{"compound": "bare C54-TiSi2(001) versus amorphous SiO2 with 4.1 OH per nm²", "system": "initial uptake of MoCl5 after the inhibitor aniline (100 Pa; a layer with a one-molecule gap in each cell wherever it stays), precursor at 10 Pa", "method": "transition-state theory on optB88-vdW//r²SCAN+rVV10 (no better than guessing on published processes)", "remark": "r2SCAN+rVV10 missed its lab check on sticking probabilities; first steps on ideal surfaces, not a film's selectivity; one patch of a glass that a learned potential made; the slab has a lower form; this approach missed its lab check on selectivity; uptake on SiO2 may be too low; uptake on TiSi2(001) is rough", "log10 of the uptake rate ratio, TiSi2(001) versus SiO2, 250 °C": 0.0}
{"compound": "reaction Si(OH)2F-OH + F⁻ (Si–O cleavage, aq)", "system": "3 further explicit waters, etchant at 1 mol/L, associative path", "method": "DLPNO-CCSD(T)/CBS//B3LYP-D4 plus ωB97M-V/SMD solvation", "remark": "this method missed its lab check; the change with temperature is unreliable", "log10(k_Eyring/s⁻¹) per bond at 80 °C with 1 mol/L etchant": -0.5}
{"compound": "regular Si-O bond near the interface of SiO2 on GaN(1-100)", "system": "1.3 Å into the amorphous SiO2 from interface 1, total charge 0, reaction: Si-O + H2 → Si-H + H-O", "method": "r²SCAN", "remark": "one path at one site in one model; only H's modes are counted; not checked against measurements", "zero-point energy contribution to the forward reaction barrier for hydrogen (¹H) [eV]": 0.081, "zero-point energy correction to the forward activation energy, with deuterium [eV]": 0.057, "ZPE correction to the reverse activation energy (H) [eV]": -0.124, "zero-point contribution to the barrier of the back reaction with deuterium [eV]": -0.088, "ΔE_ZPE (reaction, H) [eV]": 0.205, "ΔZPE of reaction for D [eV]": 0.145}
{"compound": "hexagonal ZnO", "space_group": "P63mc, hexagonal", "system": "Co_Zn at the PSF on the (11-20) plane, with a shift of 1/2[1-101], charge 0", "method": "r²SCAN", "magnetic moment of the cobalt atom on the lattice site closest to the fault [Bohr magnetons]": 2.60, "local magnetic moment on Co in the bulk-like region away from the fault [Bohr magnetons]": 2.61}
{"compound": "a-InGaZnO (In:Ga:Zn = 1:3:6)", "system": "11 O atoms (those within 4 Å of the defect) at an O vacancy (charge 0; the missing O was bonded to 1 Ga and 3 Zn; nearest metals Zn at 2.1 Å, Zn at 2.1 Å, Zn at 2.5 Å, Ga at 2.6 Å and Ga at 3.1 Å)", "method": "r²SCAN", "remark": "not checked against measurements; a learned potential made the glass", "average defect-induced change in the initial-state O 1s binding energy of the same atoms [eV]": -0.05}
{"compound": "the Σ41 (338)[1-10] symmetric tilt grain boundary in bcc Ta", "method": "PBEsol + SOC + Landauer transport", "remark": "the same calculation in r2SCAN missed its lab check; may depend on the cell's size", "AR [fΩ m²]": 0.713, "1 − T̄ (T̄ = mean electron transmission probability) [%]": 55.9, "ballistic Landauer conductance per unit area [×10¹⁵ S/m²]": 0.7842}
{"compound": "vacancy-compensated layered hexagonal AlN (buckling fixed at zero, 18.8 cation% Zn, 6.25% of N sites vacant)", "system": "stress-free, one quasi-random Al39Zn9N45 cell", "method": "LDA", "remark": "not checked against measurements", "energy above the wurtzite phase [meV per formula unit]": 142.4}
{"compound": "Er-doped, O-deficient tetragonal Hf0.5Zr0.5O2 (P42/nmc) with Er on 6.25% of cation sites and compensating vacancies on 1.56% of O sites", "system": "clamped to the polar phase's (001) plane at +2% biaxial strain, in its own lowest orientation, one quasi-random Hf15Zr15Er2O63 cell", "method": "r²SCAN+rVV10", "remark": "the tetragonal cell is distorted, and is tetragonal only on average", "Bader charge of Er (average) [e]": 2.21, "Bader charge of Hf (average) [e]": 2.71, "Bader charge of Zr (average) [e]": 2.68, "Bader charge of O (average) [e]": -1.35}
{"compound": "gas-phase dissociation Hf(NMe2)(OH)3⁺ → Hf(OH)3⁺ + NMe2", "method": "ωB97M-V//ωB97X-D3(BJ)", "remark": "not checked against measurements", "reaction energy for dissociation at 0 K [eV]": 2.93}
{"compound": "H2* + Cl* → HCl* + H* step on the Ni/Si-terminated (111) facet of NiSi", "method": "optB88-vdW//rev-vdW-DF2", "remark": "the same calculation in rev-vdW-DF2 missed its lab check", "activation energy relative to the separately adsorbed reactants [eV]": 1.28}
{"compound": "amorphous InGaZnO4 (a-InGaZnO4)", "system": "O atom (bonded to 1 In, 2 Ga and 1 Zn; 3.66 Å from the defect) at an O vacancy (charge +2; the missing O was bonded to 2 In and 2 Zn; nearest metals Zn at 2.1 Å, In at 2.3 Å, In at 2.4 Å, Zn at 2.6 Å and Ga at 3.2 Å)", "method": "LAK on r²SCAN geometries", "remark": "such values missed their lab check; a learned potential made the glass", "C_Q(¹⁷O) [MHz]": 3.15}
{"compound": "a free-standing (001) film of 6 cation layers cut from polar orthorhombic (Pca21) HfO2", "system": "polar axis c, at -3% biaxial strain, bare, faces named by its polarization as cut", "method": "r²SCAN+rVV10", "remark": "not checked against measurements; the film left that phase as it relaxed, and what it became depends on the search", "mean bond distance from O to its 2 nearest-neighbor cations at the surface the polarization points away from [Å]": 2.00, "mean QTAIM charge of O coordinated by 2 cations at the negative-polarization surface [e]": -1.26, "mean bond distance from O to its 3 nearest-neighbor cations at the surface the polarization points away from [Å]": 2.05, "mean QTAIM charge of O coordinated by 3 cations at the negative-polarization surface [e]": -1.29, "mean bond distance from O to its 4 nearest-neighbor cations at the surface the polarization points away from [Å]": 2.21, "mean QTAIM charge of O coordinated by 4 cations at the negative-polarization surface [e]": -1.34}